Calculations on monoclinic Mg2ZnSi2 in P2/c with GGA-PBEsol yield an average nearest-neighbor distance at the 9-coordinate Si site of 2.800 Å.
With GGA-PBEsol, we obtain for monoclinic SrHfRu4Si4 in C2/m a minimum first-shell distance around Hf of 3.090 Å and a maximum distance from Hf to its first-shell neighbors of 3.489 Å.
With PBE0@PBE, we obtain for triclinic SiGe3N4O2 in P1 (-0.8% [010] uniaxial strain) a computed minimum direct band gap of 5.399 eV.
With PBE+D3(BJ), we obtain for hexagonal MoReS2Se2 in P-6m2 a magnetic moment of 0.07 Bohr magnetons per atom.
With rev-vdW-DF2, we obtain for Mo2SSe3 in P-3m1 (P-3m1 order with 5% unlike pairs) (remark: doubtful: it includes the strain energy of another functional's geometry) a formation enthalpy of -0.72 eV atom⁻¹.
Calculations on tetragonal AgO4I in I-42m with vdW-DF-C09 (remark: doubtful) yield an elastic constant C44 of 8.12 GPa and a ν_VRH of 0.436.
Calculations on a freestanding sheet of Sc2Ge2Se5 with HSE yield an electron affinity of 4.57 eV.
With r²SCAN, we obtain for defect chalcopyrite ZnIn2Se4 (under biaxial strain of +2.25% in the (001) plane, other dimensions fixed) a static dielectric constant κ of 10.2.
With GGA-PBEsol, we obtain for hexagonal Fe2SeTe in P-6m2 (+3% [1-100] uniaxial strain) a magnetic moment of 0.87 Bohr magnetons per atom.
Calculations on rhombohedral Cs2FCl in R-3m with GGA-PBE (remark: without LO-TO splitting) yield a highest-frequency Γ mode without LO–TO splitting of 163 cm^-1.
With GGA-PBE, we obtain for trigonal MoReP2 in P-3m1 a compression modulus of 233 GPa.
Calculations on 6H-CdI2 in P3m1 with r²SCAN+D4 (remark: doubtful: it includes the strain energy of another functional's geometry) yield a relative energy vs. the R3m polymorph of -0.92 meV/atom.